At the PET-MAD-S 1.6 (machine-learned potential) level, trigonal LaYSn2Sb2O12 (P31m, trigonal) (+0.75% equibiaxial strain in (0001)) shows an E(ε) − E(0) of 1.331 meV per atom and a ⟨σ∥⟩ (tension positive) of 2.078 GPa.